Computed values

compound & system & method & remark & result \\
\hline
gas-phase reaction Li(OEt) → LiH + MeCHO & - & r2SCAN-D4//PBE0-D3(BJ) & not checked against measurements & enthalpy change of the reaction at 298 K 208.3 kJ mol⁻¹ \\
gas-phase ligand exchange Si(CH3)3(N(CH3)2) + AlH3 → SiH(CH3)3 + AlH2(N(CH3)2) & - & r2SCAN-D4//ωB97X-D3(BJ) & not checked against measurements & ΔH of reaction at 298 K -48.2 kJ mol⁻¹ \\
gas-phase reaction Al(N(CH3)2)3 → Al(N(CH3)2) + CH3N(CH3)N(CH3)CH3 & - & CCSD(T)//PBE0-D3(BJ) & not checked against measurements & molar reaction enthalpy at 298 K 355.4 kJ mol⁻¹ \\
gas-phase protolysis Ir(acac)(cod) + HI → Ir(cod)I + Hacac & Hacac: acetylacetone (enol), acac: acetylacetonate, cod: 1,5-cyclooctadiene & r2SCAN-D4//ωB97X-D3(BJ) & the same calculation in ωB97M-V missed its lab check on transition metals' reaction enthalpies & ΔH of reaction at 298 K 42.7 kJ mol⁻¹ \\
gas-phase reaction SiCl4 → SiCl3 + Cl & - & ωB97M(2)//PBE0-D3(BJ) & - & molar reaction enthalpy at 298 K 458.3 kJ mol⁻¹ \\
gas-phase ligand-exchange reaction TiCl$_{4}$ + SiH$_{2}$I$_{2}$ → TiCl$_{3}$I + SiH$_{2}$ClI & - & PW6B95-D3(BJ)//ωB97X-D3(BJ) & not checked against measurements & ΔH of reaction at 298 K -4.3 kJ mol⁻¹ \\
gas-phase reaction cyclo[CH(CH(CH3)2)CH2CH2CH(CH3)CH2CH2] → cyclo[CH(CH3)CH2CH2CH(CHCH3)CH2CH2] + CH3 & - & ωB97M-V//PBE0-D3(BJ) & not checked against measurements & molar reaction enthalpy at 298 K 359.3 kJ mol⁻¹ \\
gas-phase reaction AlH2(vinyl) → AlH + C2H4 & - & CCSD(T)//PBE0-D3(BJ) & not checked against measurements & enthalpy change of the reaction at 298 K 119.7 kJ mol⁻¹ \\
gas-phase protolysis MoCp(CO)2(NO) + N2H4 → Mo(NH2NH)(CO)2(NO) + CpH & - & PBE0-D3(BJ)//ωB97X-D3(BJ) & the same calculation in ωB97M-V missed its lab check on transition metals' reaction enthalpies & ΔH of reaction at 298 K 129.7 kJ mol⁻¹ \\
gas-phase ligand exchange Ti(N(CH3)2)4 + AlCl3 → Ti(N(CH3)2)3Cl + Al(N(CH3)2)Cl2 & - & ωB97M-V//ωB97X-D3(BJ) & not checked against measurements & ΔH of reaction at 298 K -56.8 kJ mol⁻¹; ΔG$_{rxn}$ (100 °C, 1 bar) -57.6 kJ mol⁻¹; ΔG$_{rxn}$ (200 °C, 1 bar) -58.3 kJ mol⁻¹; ΔG$_{rxn}$ (300 °C, 1 bar) -59.1 kJ mol⁻¹; ΔG$_{rxn}$ (400 °C, 1 bar) -59.9 kJ mol⁻¹ \\
gas-phase reaction Al(NMe2)3 + H2O → Al(NMe2)2(OH) + HNMe2 & - & ωB97M-V//PBE0-D3(BJ) & not checked against measurements & enthalpy change of the reaction at 298 K -48.1 kJ mol⁻¹; ΔG$_{r}$ at 298 K and 1 bar -61 kJ mol⁻¹; ΔG$_{r}$ at 500 K and 1 bar -70 kJ mol⁻¹; ΔG$_{r}$ at 700 K and 1 bar -79 kJ mol⁻¹ \\
gas-phase reaction Si(CH3)2(N(CH3)2)2 + Si(NH2)4 → Si(CH3)2(N(CH3)2)(NHSi(NH2)3) + HN(CH3)2 & second reactant: a molecular model of an amino group; surface modeled: silicon nitride & PBE0-D3(BJ)//ωB97X-D3(BJ) & not checked against measurements & ΔH of reaction at 298 K -17.0 kJ mol⁻¹ \\
homogeneous gas-phase ligand metathesis RhCl(CO)$_{2}$ + SiH$_{3}$N(CH$_{3}$)$_{2}$ → Rh(N(CH$_{3}$)$_{2}$)(CO)$_{2}$ + SiH$_{3}$Cl & - & PW6B95-D3(BJ)//ωB97X-D3(BJ) & not checked against measurements & ΔH of reaction at 298 K 25.3 kJ mol⁻¹ \\
gas-phase reaction WCl5 + Si(OH)(OSiH3)3 → W(OSi(OSiH3)3)Cl4 + HCl & second reactant: a molecular model of a lone silanol; surface modeled: silica & r2SCAN-D4//ωB97X-D3(BJ) & not checked against measurements; strong spin-orbit coupling is left out & ΔH of reaction at 298 K -43.5 kJ mol⁻¹ \\
gas-phase silylation reaction MoI$_{4}$ + SiH$_{4}$ → Mo(SiH$_{3}$)I$_{3}$ + HI & - & ωB97M-V//ωB97X-D3(BJ) & not checked against measurements & ΔH of reaction at 298 K 91.5 kJ mol⁻¹; ΔG$_{rxn}$ (100 °C, 1 bar) 83.5 kJ mol⁻¹; ΔG$_{rxn}$ (200 °C, 1 bar) 80.9 kJ mol⁻¹; ΔG$_{rxn}$ (300 °C, 1 bar) 78.2 kJ mol⁻¹; ΔG$_{rxn}$ (400 °C, 1 bar) 75.2 kJ mol⁻¹ \\
gas-phase reaction NbCl3 → NbCl2 + Cl & - & ωB97M-V//PBE0-D3(BJ) & not checked against measurements & molar reaction enthalpy at 298 K 420.3 kJ mol⁻¹ \\
the gas-phase protolysis Ir(CH2CHCH2)(CO)3 + HI → IrI(CO)3 + CH3CHCH2 & - & PW6B95-D3(BJ)//ωB97X-D3(BJ) & the same calculation in ωB97M-V missed its lab check on transition metals' reaction enthalpies & ΔH of reaction at 298 K -102.2 kJ mol⁻¹ \\
the gas-phase oxidative addition MoCp2 + SiH2Cl2 → Mo(SiH2Cl)Cp2Cl & - & r2SCAN-D4//ωB97X-D3(BJ) & the same calculation in ωB97M-V missed its lab check on transition metals' reaction enthalpies & ΔH of reaction at 298 K -132.2 kJ mol⁻¹ \\
gas-phase reaction MgH2 + H2O → MgH(OH) + H2 & - & CCSD(T)//PBE0-D3(BJ) & not checked against measurements & enthalpy change of the reaction at 298 K -111.1 kJ mol⁻¹ \\
the gas-phase protolysis Ga(C2H5)3 + CH3OH → Ga(C2H5)2(CH3O) + C2H6 & - & CCSD(T)//ωB97X-D3(BJ) & - & ΔH of reaction at 298 K -92.2 kJ mol⁻¹ \\
gas-phase ligand-exchange reaction SiCl$_{4}$ + SiH$_{2}$I$_{2}$ → SiCl$_{3}$I + SiH$_{2}$ClI & - & PBE0-D3(BJ)//ωB97X-D3(BJ) & not checked against measurements & ΔH of reaction at 298 K 6.5 kJ mol⁻¹ \\
homogeneous gas-phase ligand metathesis NbF$_{5}$ + SiH$_{3}$N(CH$_{3}$)$_{2}$ → Nb(N(CH$_{3}$)$_{2}$)F$_{4}$ + SiH$_{3}$F & - & CCSD(T)//ωB97X-D3(BJ) & not checked against measurements & ΔH of reaction at 298 K -49.0 kJ mol⁻¹ \\
gas-phase reaction Mn(MeCp)(CO)3 + H2O → Mn(OH)(CO)3 + MeCpH & - & ωB97M(2)//PBE0-D3(BJ) & not checked against measurements; far from the other functionals & enthalpy change of the reaction at 298 K 272.0 kJ mol⁻¹ \\
gas-phase reaction AsH2Me → AsH + CH4 & - & CCSD(T)//PBE0-D3(BJ) & not checked against measurements & enthalpy change of the reaction at 298 K 112.5 kJ mol⁻¹ \\